Computed values

Formula  Symmetry  System  Functional  Computed band gap [eV]
ordered MgSe0.5Te0.5  #166  -  MVS  1.53
Y2NS  P63/mmc  on the lattice of Sc2NS  HSE06 hybrid DFT  0.00